{"formula": "Hf5Pt3C", "sg": "P6_3/mcm", "xc": "r2SCAN", "volume per atom [Å³ per atom]": 17}
{"formula": "Ba2BiCoO6", "sg": "I4/mmm", "xc": "r2SCAN+U", "mass density [g cm⁻³]": 7.50, "energy relative to the most stable decomposition products [meV/atom]": 14}